First-principles data

With Boltzmann equation in PET-MAD, on a structure that the potential relaxed and DFT didn't, we obtain for magnesium indium oxide (MgIn<sub>2</sub>O<sub>4</sub>) (Fd-3m) (temperature: 300, grain: 50) a mean phonon thermal conductivity κ<sub>ph</sub> at 300 K and 50 nm grain size from the Boltzmann transport equation with a machine-learned interatomic potential of 6.88 W/(m K).